Computed values

A Ga atom (bonded to 5 O; 3.43 Å from the defect) at an O vacancy holding two H (charge 0; as two H on metals; the missing O was bonded to 2 In and 2 Zn; nearest metals Zn at 1.8 Å, Zn at 2.0 Å, In at 2.2 Å, Ga at 3.4 Å and Ga at 3.5 Å) in a-InGaZnO4 model prepared by cooling at 270 K/ps was studied in r2SCAN (remark: such values missed their lab check; a learned potential made the glass; includes a lasting rearrangement of the glass), where its ⁷¹Ga quadrupolar coupling constant C_Q equals 23.0 MHz and its electric field gradient asymmetry parameter equals 0.68.